Computed values

Calculations on the (10-10) surface of SrAl [P63/mmc] (11.6 Å film) with r2SCAN yield a surface energy γ of 0.83 J/m^2. With PET-OMat-S (machine-learned potential), we obtain for a (010)-oriented surface of TlGeI3 [No. 62] (4.3 Å thick layer) a surface energy γ of 0.05 J/m^2. With vdW-DF3-opt2, we obtain for a (101)-oriented surface of PdAuIn4 [No. 123] (7.4 Å thick layer) (remark: doubtful: it includes the strain energy of another functional's geometry) a surface energy γ of 0.72 J/m^2. Calculations on a (100)-oriented surface of SrLa4Te5 [No. 139] (4.5 Å thick layer) with r2SCAN yield a surface energy γ of 0.73 J/m^2. With HSE06, we obtain for a (010)-oriented surface of ZrTiN [No. 12] (4.7 Å thick layer) (remark: doubtful: it includes the strain energy of another functional's geometry) a surface energy γ of 2.27 J/m^2. With WC, we obtain for the (11-20) surface of AgCl [R3m] (4.2 Å film) (remark: doubtful: it includes the strain energy of another functional's geometry) a surface energy γ of 0.14 J/m^2. With r2SCAN, we obtain for a (001)-oriented surface of Sr2Ga3 [No. 63] (4.3 Å thick layer) a surface energy γ of 0.76 J/m^2. With EAM (force field), we obtain for a (001)-oriented surface of Pt2Au2Cu3 [No. 2] (12.3 Å thick layer) a surface energy γ of 2.62 J/m^2. With r2SCAN+rVV10, we obtain for a (100)-oriented surface of W2Mo8Cr [No. 12] (15.3 Å thick layer) a surface energy γ of 4.08 J/m^2. With r2SCAN, we obtain for a (10-10)-oriented surface of Cu2SnBi [No. 164] (3.7 Å thick layer) a surface energy γ of 0.47 J/m^2. With HSE06, we obtain for a (100)-oriented surface of TiTa2W8 [No. 12] (15.6 Å thick layer) (remark: doubtful: it includes the strain energy of another functional's geometry) a surface energy γ of 3.71 J/m^2. Calculations on a (11-20)-oriented surface of Ba6Pd2Zn [No. 162] (7.9 Å thick layer) with r2SCAN yield a surface energy γ of 0.45 J/m^2. Calculations on the (010) surface of In2CrTeO8 [Cmmm] (10.3 Å film) with MS0 (remark: doubtful: it includes the strain energy of another functional's geometry) yield a surface energy γ of 0.62 J/m^2. With PET-MAD-S 1.6 (machine-learned potential), we obtain for the (0001) surface of CaMg3 [P63/mmc] (10.6 Å film) a surface energy γ of 0.64 J/m^2. Calculations on the (10-10) surface of TiCoAl [P63/mmc] (3.6 Å film) with vdW-DF2 (remark: doubtful: it includes the strain energy of another functional's geometry) yield a surface energy γ of 1.98 J/m^2. With PBEsol, we obtain for a (110)-oriented surface of RuNi2Cu2Al5 [No. 123] (4.2 Å thick layer) a surface energy γ of 1.76 J/m^2. Calculations on a (11-20)-oriented surface of Y2CN2O2 [No. 164] (9.2 Å thick layer) with r2SCAN+rVV10 yield a surface energy γ of 1.27 J/m^2. With LDA, we obtain for a (101)-oriented surface of IrRh4Al5 [No. 123] (11.7 Å thick layer) (remark: doubtful: it includes the strain energy of another functional's geometry) a surface energy γ of 2.96 J/m^2. Calculations on a (11-20)-oriented surface of RhCo2Ni [No. 156] (6.4 Å thick layer) with PBEsol yield a surface energy γ of 2.74 J/m^2. Calculations on a (110)-oriented surface of HfPd2Ag [No. 123] (7.2 Å thick layer) with HSE06 (remark: doubtful: it includes the strain energy of another functional's geometry) yield a surface energy γ of 1.43 J/m^2. Calculations on a (010)-oriented surface of SnSi6C [No. 8] (5.5 Å thick layer) with rev-vdW-DF2 (remark: doubtful: it includes the strain energy of another functional's geometry) yield a surface energy γ of 1.16 J/m^2. Calculations on a (100)-oriented surface of silver antimony disulfide (AgSbS2) [No. 13] (9.8 Å thick layer) with MS1 (remark: doubtful: it includes the strain energy of another functional's geometry) yield a surface energy γ of 0.06 J/m^2. With HSE06, we obtain for a (11-20)-oriented surface of Zr2Ni4ZnAl [No. 164] (10.1 Å thick layer) (remark: doubtful: it includes the strain energy of another functional's geometry) a surface energy γ of 2.00 J/m^2. Calculations on a (001)-oriented surface of Sn3TeSe3 [No. 11] (11.6 Å thick layer) with r2SCAN yield a surface energy γ of 0.18 J/m^2. With PBEsol, we obtain for a (11-20)-oriented surface of PdAuNiSn2 [No. 156] (8.7 Å thick layer) a surface energy γ of 0.96 J/m^2. With PBEsol, we obtain for a (001)-oriented surface of AuBiTe [No. 198] (6.9 Å thick layer) a surface energy γ of 0.32 J/m^2. Calculations on the (11-20) surface of CdAl4Sb4S [R3m] (4.3 Å film) with PBEsol yield a surface energy γ of 0.48 J/m^2. With r2SCAN+SOC, we obtain for the (11-20) surface of Sr2PdZn [R3m] (8.8 Å film) (remark: doubtful: it includes the strain energy of another functional's geometry) a surface energy γ of 0.64 J/m^2. With PBEsol+D3, we obtain for a (010)-oriented surface of CuAlSTe [No. 9] (15.9 Å thick layer) (remark: doubtful: it includes the strain energy of another functional's geometry) a surface energy γ of 0.66 J/m^2. With r2SCAN, we obtain for a (001)-oriented surface of Ti5In6 [No. 71] (19.8 Å thick layer) a surface energy γ of 1.39 J/m^2. With PET-OMat-S (machine-learned potential), we obtain for the (100) surface of IrCo [Pnma] (9.1 Å film) a surface energy γ of 2.30 J/m^2. Calculations on a (11-20)-oriented surface of CoPtGe4 [No. 166] (6.1 Å thick layer) with r2SCAN+rVV10 yield a surface energy γ of 1.28 J/m^2.